{"compound": "rhombohedral CuInSi2O6", "space_group": "R3", "system": "(0001) in-plane biaxial strain of +0.5%", "method": "DFT-HSE06", "volume [Å3/atom]": 9.8}
{"compound": "tetragonal CuAl8", "space_group": "I4/mmm", "system": "(001) in-plane biaxial strain of +2%", "method": "DFT-r2SCAN", "DOS within ~0.2 eV of EF [states/eV per atom]": 0.316, "average in-plane normal stress (+ tensile, − compressive) [GPa]": 3.651}
{"compound": "trigonal Hf2VS2Se4", "space_group": "P3m1", "method": "r²SCAN+rVV10", "magnetic moment per atom [μB per atom]": 0.12}
{"compound": "hexagonal Cu3Al", "space_group": "P6_3/mmc", "method": "DFT-HSE06", "remark": "doubtful: it includes the strain energy of another functional's geometry", "E_f [eV/atom]": -0.18, "measured": "Cu3Al (phase not stated): formation enthalpy -16.8 kcal/mol (298 K)"}
{"compound": "rock-salt indium monoselenide", "space_group": "Fm-3m", "system": "under 1.5 GPa", "method": "DFT-HSE06", "volume [Å3/atom]": 24.4}
{"compound": "tetragonal VCr7", "space_group": "I4/mmm", "method": "DFT-r2SCAN", "remark": "doubtful: the reference from which the result counts may be unsound", "E_f [eV/atom]": 0.19}
{"compound": "triclinic C14H16Cl2N2O6", "space_group": "P-1", "system": "under 2 GPa", "method": "rVV10", "hole effective mass (harmonic mean over directions) [m_0]": 3.977}
{"compound": "Ba4Ge", "space_group": "I4/m", "method": "DFT-r2SCAN", "volume [Å3/atom]": 51.4}
{"compound": "Pb2CdSnTe4", "space_group": "Cccm", "system": "+1.6% uniaxial strain along [100], other dimensions held", "method": "DFT-r2SCAN", "average nearest-neighbor distance ⟨dNN⟩ [Å]": 3.149, "shortest bond length from Sn to its first coordination sphere [Å]": 3.151, "longest Sn bond length in the first coordination shell [Å]": 3.216}
{"compound": "hexagonal HfFeSb", "space_group": "P6_3mc", "method": "SevenNet-0 (machine-learned potential)", "E_f [eV/atom]": -0.42}
{"compound": "rhombohedral MgAl2PbO6", "space_group": "R3", "method": "DFT-r2SCAN", "c33 [GPa]": 291.1, "c44 [GPa]": 99.31, "polycrystalline Poisson's ratio ν (Hill average)": 0.257, "polycrystalline longitudinal sound velocity [km/s]": 7.223, "S-wave velocity of the polycrystalline material [km/s]": 4.129, "θD from the mean sound velocity [K]": 634.2}
{"compound": "monoclinic ordered Ta8Al0.5Ga0.5", "space_group": "C2/m", "method": "MACE-MPA-0 (machine-learned potential)", "volume [Å3/atom]": 17.9}